First-principles data

In the lab, Fe (Im-3m) at ambient pressure shows a bulk modulus of 173 GPa (single crystal, from single-crystal elastic constants). We ran DFT (LDA) on Fe (No. 225) (7.5 GPa) (remark: doubtful) and found that its K_0 is 378 GPa.

When Ca3Nb2O8 (R-3m) is calculated with MACE-MPA-0 (machine-learned potential), the frequency of the lowest Γ-point optical mode (negative values denote imaginary frequencies) is -54.12 1/cm.

When Hf2ZrTa3Mn6 (Cmmm) is calculated with DFT (PBEsol), the frequency of the lowest Γ-point optical mode (negative values denote imaginary frequencies) is 91.72 1/cm.

When AgHg2BSe4 (I-4) (+1.6% biaxial strain in the (001) plane) is calculated with DFT (PBEsol), the strain energy is 2.038 meV per atom and the average in-plane normal stress (+ tensile, − compressive) is 0.852 GPa.